DFT results

Crystal; System; Theory; Rise of the H (at 1.63 fs) [Å]; Rise of the H (at 3.71 fs) [Å]; Rise of the H (at 8.23 fs) [Å]; Rise of the H (at 16.05 fs) [Å]; Rise of the H (at 23.72 fs) [Å]; Rise of the H (at 32.22 fs) [Å]
4H-SiC(0001), with one OH on each top Si atom; recoil ejection of H from the surface, 6.218 eV H recoil perpendicular to and away from the surface, outermost site, 1 H–O surface bond, cell area 0.98 nm², 0 K, one run; r2SCAN molecular dynamics; 0.53; 1.03; 1.54; 2.02; 2.51; 3.03